Within HSE06, rhenium replacing gallium (Re_{Ga}) in monoclinic InGaZnO4 (P2/m, No. 10) (chemically ordered cations, lowest-energy relaxed structure in each charge state) (remark: the supercell may bias an open shell's anisotropy; not checked against measurements) is found to have a ΔE_f (q = +3, E_F = E_VBM) at a hydrostatic volume change ΔV/V_0 = -1.5% of 258 meV, a ΔE_f (q = +3, E_F = E_VBM) at a hydrostatic volume change ΔV/V_0 = +1.5% of -254 meV, a change in defect formation energy at -2% biaxial strain in the (001) plane for charge state +3, with the Fermi level at the VBM of -139 meV, a change in defect formation energy at +2% biaxial strain in the (001) plane for charge state +3, with the Fermi level at the VBM of 85 meV, a formation energy change ΔE_form at the VBM for defect charge +3 (uniaxial stress ∥ [100], -1% strain) of 2 meV and a formation energy change ΔE_form at the VBM for defect charge +3 (uniaxial stress ∥ [100], +1% strain) of -20 meV.